Calculated properties

Task: estimate the r2SCAN result for hexagonal Pr$_7$Pt$_3$ [P6$_3$mc].
Answer: states at the Fermi level per eV per atom of its element (Pr 5d) 1.23 and states at the Fermi level per eV per atom of its element (Pt 5d) 0.15

Q: What does r²SCAN+rVV10 give for CsTa2S4 (cesium tantalum sulfide) [Pnnm]?
A: The states at the Fermi level per eV per atom of its element (Ta 5d) is 0.90 and the states at the Fermi level per eV per atom of its element (S 3p) is 0.093.